Computed values

* ThPt3 (P63/mmc): MACE-MPA-0 (machine-learned potential) heat of formation -1.08 eV/atom